Calculated properties

Formula	Space group	System	Functional	Remark	Result
interstitial H near the Al2SiO5/GaN(0001) interface	-	z = 2.3 Å into the a-Al2SiO5 from interface 2, GaN N face (000-1) against amorphous Al2SiO5, coordination 2 O (q = +1) and 1 Al (q = -1)	HISS	one site in one model; one charge is only metastable; the H stays a proton, with its electrons on the stack's own atoms; the same calculation in HSE06 missed its lab check	thermodynamic charge transition level ε(+1/0) referenced to the GaN valence band maximum 4.76 eV
Au at the Σ17 (410) symmetric tilt grain boundary ([001] tilt axis) in fcc Cu	-	solute on the Cu site 1.9 Å away from the interface plane, boundary area of 0.79 nm² per solute atom	r²SCAN	this method missed its lab check	E_seg relative to a substitutional site in bulk Cu (negative if bound) -0.11 eV
ZrO2 (polar orthorhombic Pca2₁) doped with Lu on 6.25% of the cation sublattice and charge-balanced by vacancies on 1.56% of O sites	-	lattice-matched to the polar phase's (111) plane under -2% biaxial strain, own minimum-energy orientation, cation disorder from a single Zr30Lu2O63 SQS	HSE06 on r²SCAN+rVV10 geometries	not checked against measurements	calculated electronic band gap (counting any defect levels) 4.8 eV
ferroelectric o-phase (Pca21) Hf0.5Zr0.5O2 (001) layer between two grounded Ti-terminated TiN (111) contacts	-	8 cation planes thick, ordered alloy, rock-salt TiN strained to fit the film, abrupt single-domain model, polarization counted from cubic fluorite, with W in place of the metal of the electrode's first plane at its top interface, polarized away from the top interface, at the interface that the polarization points away from	r²SCAN+rVV10	not checked against measurements; the film became distorted at an interface	vertical distance between the outermost film cations and the electrode's surface plane 2.63 angstrom; rumpling of the electrode's first atomic plane 0.24 angstrom; net Bader charge on the half of the electrode adjacent to the interface 4.12 e/nm²; avg. Bader charge, outermost film O -1.28 e; Δz_max of the film's O beyond its outermost cations 1.68 angstrom
Nb(110) at a terrace loading of 3.3 F/nm²	-	etch step *NbF + *F → NbF2(g) (the Nb is an adatom, and takes F from the terrace), surface area of 1.23 nm² per cell	transition-state theory on r²SCAN+rVV10	not checked against measurements; a higher saddle may lie on the way; the products lie above the transition state	lg(k/s⁻¹) for passage over the barrier at 25 °C 7.1; lg(k/s⁻¹) for passage over the barrier at 250 °C 9.6; lg(k/s⁻¹) for passage over the barrier at 600 °C 11.0
monoclinic ZrO2	-	Sc-Ti pair (Sc_{Zr}–Ti_{Zr}), charge 0, spin 1/2, about C1 symmetry, nucleus: Zr with 7 O at 2.04 to 2.26 Å, 2.18 Å from the atom with the most spin	r²SCAN on HSE06 geometries	a lower, rearranged state exists; the isotropic part lacks core polarization; in a test radical the isotropic part was over 25% off the all-electron value	axial hyperfine parameter b of ⁹¹Zr (defined by A∥ = a + 2b) 0.32 MHz
glassy Ga2O3	-	O atom (bonded to 3 Ga; 2.82 Å from the defect) at interstitial H (charge -1; as a hydroxyl; nearest metals Ga at 2.4 Å, Ga at 2.5 Å, Ga at 2.6 Å, Ga at 2.6 Å and Ga at 2.9 Å)	LAK on r²SCAN geometries	such values missed their lab check; a learned potential made the glass; metals trap two of the electrons; includes a lasting rearrangement of the glass	¹⁷O NMR quadrupolar coupling parameter C_Q 4.95 MHz
Si2CN4	Aea2	Ru on C's site	r²SCAN	the spin is unsure	Ru local moment for q = -1 (PAW sphere) 0.62 μ_B; Ru local moment for q = -3 (PAW sphere) 0.59 μ_B